We ran r²SCAN+rVV10 on the reaction Al* + F* + Htfac(g) → Al(tfac)* + HF(g) (tfac = trifluoroacetylacetonate) at a top Al atom (originally bonded to 6 F) on alpha-AlF3 (01-12), 6-fold coordinated site (surface area of 1.92 nm² per cell) (remark: not checked against measurements) and found that its ligand uptake energy (negative = exothermic) is -1.47 eV.
When the reaction Zr* + pyridine(g) → Zr(py)* (py = pyridine) at a top Zr atom (originally bonded to 6 F; already out on the surface, 6.4 Å from its lattice site) on surface-fluorinated monoclinic ZrO2(-111) (F coverage: 18.0 atoms/nm²) (surface: rebuilt, cell area: 1.33 nm²) is calculated with ωB97M-V//r²SCAN+rVV10 (remark: not checked against measurements; includes a rearrangement of the surface; the surface has many rebuilt forms, and lower ones may exist; the surface is metastable, as it has a lower form), the ligand uptake energy (negative = exothermic) is -1.82 eV.